{"compound": "Zr3NiRhAuAl3", "space_group": "#174", "method": "DFT-r2SCAN", "shear modulus [GPa]": 73.8, "E [GPa]": 190, "ν": 0.29, "crystallographic density Dx [g/cc]": 7.65, "bulk modulus [GPa]": 150, "universal anisotropy": 0.54}
{"compound": "ScCoZn2", "space_group": "#63", "method": "DFT-r2SCAN", "shear modulus [GPa]": 30.3, "E [GPa]": 82.2, "ν": 0.36, "crystallographic density Dx [g/cc]": 6.39, "bulk modulus [GPa]": 91.5, "universal anisotropy": 10}
{"compound": "Sr2CuAgN", "space_group": "P4/mmm", "method": "DFT-r2SCAN", "shear modulus [GPa]": 31.2, "E [GPa]": 79.6, "ν": 0.27, "crystallographic density Dx [g/cc]": 5.51, "bulk modulus [GPa]": 57.8, "universal anisotropy": 0.70}
{"compound": "VW6Cr", "space_group": "Cmmm", "method": "DFT-r2SCAN", "shear modulus [GPa]": 143, "E [GPa]": 370, "ν": 0.29, "crystallographic density Dx [g/cc]": 16.6, "bulk modulus [GPa]": 298, "universal anisotropy": 0.07}
{"compound": "Hf3VGa2N2", "space_group": "#156", "method": "DFT-r2SCAN", "shear modulus [GPa]": 105, "E [GPa]": 259, "ν": 0.24, "crystallographic density Dx [g/cc]": 10.7, "bulk modulus [GPa]": 164, "universal anisotropy": 0.16}
{"compound": "LaYAu2", "space_group": "#38", "method": "DFT-r2SCAN", "shear modulus [GPa]": 20.3, "E [GPa]": 56.0, "ν": 0.38, "crystallographic density Dx [g/cc]": 10, "bulk modulus [GPa]": 78.4, "universal anisotropy": 3.1}
{"compound": "TcBr3", "space_group": "#59", "method": "r2SCAN+rVV10", "shear modulus [GPa]": 8.9, "E [GPa]": 22.9, "ν": 0.29, "crystallographic density Dx [g/cc]": 5.14, "bulk modulus [GPa]": 16.0, "universal anisotropy": 3.4}
{"compound": "C14 Laves phase KNa2", "method": "DFT-r2SCAN", "shear modulus [GPa]": 2.2, "E [GPa]": 5.8, "ν": 0.33, "crystallographic density Dx [g/cc]": 0.95, "bulk modulus [GPa]": 5.7, "universal anisotropy": 0.00}
{"compound": "Cu2PSe4", "space_group": "#121", "method": "DFT-r2SCAN", "shear modulus [GPa]": 13.9, "E [GPa]": 37.4, "ν": 0.35, "crystallographic density Dx [g/cc]": 4.99, "bulk modulus [GPa]": 39.9, "universal anisotropy": 1.9}
{"compound": "Sm3Ru2Ge2", "space_group": "#57", "method": "DFT-r2SCAN", "shear modulus [GPa]": 40.6, "E [GPa]": 107, "ν": 0.32, "crystallographic density Dx [g/cc]": 8.82, "bulk modulus [GPa]": 100, "universal anisotropy": 0.32}
{"compound": "monoclinic PbSeO4", "method": "DFT-r2SCAN", "shear modulus [GPa]": 23.7, "E [GPa]": 62.4, "ν": 0.32, "crystallographic density Dx [g/cc]": 6.42, "bulk modulus [GPa]": 56.1, "universal anisotropy": 0.83, "expt.": "density = 6.37 g/cm³ (293 K)"}
{"compound": "ordered ZnSe0.2S0.8", "space_group": "#119", "method": "DFT-r2SCAN", "shear modulus [GPa]": 34.5, "E [GPa]": 89.8, "ν": 0.30, "crystallographic density Dx [g/cc]": 4.40, "bulk modulus [GPa]": 75.7, "universal anisotropy": 0.87}
{"compound": "CaYAgTe3", "space_group": "#11", "method": "r2SCAN+rVV10", "shear modulus [GPa]": 18.8, "E [GPa]": 49.1, "ν": 0.30, "crystallographic density Dx [g/cc]": 5.77, "bulk modulus [GPa]": 40.7, "universal anisotropy": 1.3}
{"compound": "beta-BaZn2P2", "method": "DFT-r2SCAN", "shear modulus [GPa]": 33.2, "E [GPa]": 84.3, "ν": 0.27, "crystallographic density Dx [g/cc]": 5.15, "bulk modulus [GPa]": 60.6, "universal anisotropy": 0.80}
{"compound": "HfZr4Zn3", "space_group": "#123", "method": "DFT-r2SCAN", "shear modulus [GPa]": 47.1, "E [GPa]": 124, "ν": 0.31, "crystallographic density Dx [g/cc]": 7.84, "bulk modulus [GPa]": 110, "universal anisotropy": 1.9}
{"compound": "CrPd4Cu", "space_group": "#123", "method": "DFT-r2SCAN", "shear modulus [GPa]": 63.9, "E [GPa]": 170, "ν": 0.33, "crystallographic density Dx [g/cc]": 10.6, "bulk modulus [GPa]": 170, "universal anisotropy": 1.1}
{"compound": "PbPtF6", "space_group": "#166", "method": "DFT-r2SCAN", "shear modulus [GPa]": 21.1, "E [GPa]": 57.3, "ν": 0.36, "crystallographic density Dx [g/cc]": 7.87, "bulk modulus [GPa]": 66.7, "universal anisotropy": 1.3, "expt.": "density = 7.98 g/cm³ (BaGeF6 type, powder)"}
{"compound": "AgMgIrF6", "space_group": "#163", "method": "DFT-r2SCAN", "shear modulus [GPa]": 16.0, "E [GPa]": 43.7, "ν": 0.37, "crystallographic density Dx [g/cc]": 5.73, "bulk modulus [GPa]": 50.7, "universal anisotropy": 0.73}
{"compound": "RhPO4", "space_group": "#74", "method": "DFT-r2SCAN", "shear modulus [GPa]": 73.0, "E [GPa]": 183, "ν": 0.26, "crystallographic density Dx [g/cc]": 4.48, "bulk modulus [GPa]": 124, "universal anisotropy": 0.85}
{"compound": "PdSnTe4", "space_group": "#10", "method": "r2SCAN+rVV10", "shear modulus [GPa]": 21.5, "E [GPa]": 57.1, "ν": 0.33, "crystallographic density Dx [g/cc]": 7.44, "bulk modulus [GPa]": 52.7, "universal anisotropy": 2.0}
{"compound": "LaY2AlC", "space_group": "P4/mmm", "method": "DFT-r2SCAN", "shear modulus [GPa]": 54.0, "E [GPa]": 129, "ν": 0.20, "crystallographic density Dx [g/cc]": 4.70, "bulk modulus [GPa]": 70.3, "universal anisotropy": 0.10}
{"compound": "Ba8Sr6Ni", "space_group": "#148", "method": "DFT-r2SCAN", "shear modulus [GPa]": 5.2, "E [GPa]": 13.3, "ν": 0.29, "crystallographic density Dx [g/cc]": 3.16, "bulk modulus [GPa]": 10.4, "universal anisotropy": 5.2}
{"compound": "LaRh2GaSi", "space_group": "#107", "method": "DFT-r2SCAN", "shear modulus [GPa]": 70.0, "E [GPa]": 176, "ν": 0.26, "crystallographic density Dx [g/cc]": 8.05, "bulk modulus [GPa]": 119, "universal anisotropy": 0.31}
{"compound": "LaRhAs", "space_group": "#187", "method": "DFT-r2SCAN", "shear modulus [GPa]": 29.7, "E [GPa]": 81.6, "ν": 0.37, "crystallographic density Dx [g/cc]": 7.96, "bulk modulus [GPa]": 104, "universal anisotropy": 0.70}